formula, symmetry, system, theory, Seebeck coefficient α for a doping density of 1e+18/cm³ at 900 K [μV K⁻¹], Seebeck coefficient α for a doping density of 1e+19/cm³ at 900 K [μV K⁻¹], Seebeck coefficient α for a doping density of 1e+20/cm³ at 900 K [μV K⁻¹], Seebeck coefficient α for a doping density of 1e+21/cm³ at 900 K [μV K⁻¹]
In2TeSe2, C2/m, electrons, HSE06 with spin–orbit coupling, -552, -419, -240, -96